trigonal LiScBeP₂ (P3m1, No. 156) by DFT (r2SCAN) => bulk modulus B_0 88 GPa
monoclinic Cu₂FeF₆ (P2₁/c, No. 14) by hybrid DFT (HSE06) => cell volume per atom 11.9 Å^3/atom